{"compound": "Ir(111), with a quarter layer of O in fcc hollows (2×2)", "system": "surface Ir atom (bonded to 9 Ir, and to C of the adsorbate; 1.1 Å below the adsorbate-free surface's top heavy atom) beside intact adsorbed hexafluorobutadiene, coverage 0.98 per nm²", "method": "r2SCAN ΔSCF on r2SCAN+rVV10 geometries", "remark": "its lab check passed, but had no case like this; at best metastable, as a reacted form is lower; a bond of the surface opens", "Ir 4f7/2 XPS peak position on a Fermi-referenced binding-energy scale calibrated with one measured line [eV]": 60.44, "iridium 4f7/2 core-electron binding energy shift (ΔCEBE) from the same level in the substrate [eV]": -0.37, "Ir 4f7/2 initial-state shift vs. the substrate line [eV]": -0.56, "final-state term of ΔEB(Ir 4f7/2) relative to the substrate peak [eV]": 0.19}